Simulation summary

With PBEsol, we obtain for the solute Cu on the (111) surface of Al in Fm-3m (Cu_ad bound to the close-packed B-step with a triangular microfacet, one adatom per 8.5 Å step length, non-reconstructed (332) vicinal slab, 13.1 Å terraces) (remark: converged only to about 0.04 eV) a WF shift vs. the pristine surface of 0.06 eV.
With PBEsol, we obtain for the solute Mg on the (111) surface of Cu in Fm-3m (stepped (332) slab, no reconstruction, step type: B (close-packed, triangular microfacet), terrace width: 11.7 Å, coverage: 1 Mg per 7.6 Å of step, adatom site: terrace hcp) (remark: converged only to about 0.04 eV) a WF shift vs. the pristine surface of -0.82 eV.